Simulation summary

formula & case & method & remark & quadrupole coupling C_Q of ¹⁷O [MHz] \\
\hline
low-density non-crystalline InGaZnO$_4$ (mass density 4.75 g/cm³) & O atom (bonded to 2 In and 1 Ga; 2.77 Å from the defect) at an O vacancy holding two H (charge 0; as two H on metals; the missing O was bonded to 1 In, 1 Ga and 1 Zn; nearest metals Ga at 2.0 Å, Zn at 2.2 Å, In at 2.2 Å, Ga at 3.0 Å and Zn at 3.7 Å) & LAK on r2SCAN geometries & such values missed their lab check; a learned potential made the glass & 4.15 \\